Calculated properties

1. β-carborundum, Cu_C, 1 × 10²⁰ cm⁻³ defects in the +2 charge state, 1 unpaired electron each, excluding scattering by free carriers: r2SCAN + T-matrix and Boltzmann transport (remark: this method missed its lab check on dopants that give free carriers; the defect's scattering is probably a little low; leaves out scattering by the defect's spin or reorientation; may not be converged in the phonon mesh; rough, as its electronic state depends on the k-points) lattice thermal conductivity at 300 K (free paths limited by boundaries to 20 nm) 26.6 W/(m K), lattice thermal conductivity at 300 K (free paths limited by boundaries to 100 nm) 50.9 W/(m K), lattice thermal conductivity at 300 K (free paths limited by boundaries to 1000 nm) 72.1 W/(m K)